1. (1 0 0) monoclinic Ca2Pd3Sb2 surface (C2/m, no. 12), 5.0 Å film: PET-MAD-S 1.6 (machine-learned potential) surface energy per unit area 0.8 J/m²
2. orthorhombic Y9ZnGa2 (Cmmm, no. 65): PET-MAD-S 1.6 (machine-learned potential) shear modulus (VRH average) 26.49 GPa, Hill-averaged Young's modulus 66.90 GPa, Γ-point frequency of the computational cell's topmost phonon branch 171.1 1/cm, enthalpy of mixing ΔH_mix from the P4/mmm end members Y3Zn and Y3Ga -6.540 meV/atom, VRH Poisson's ratio 0.263, longitudinal sound velocity vl (polycrystalline) 4.090 km s⁻¹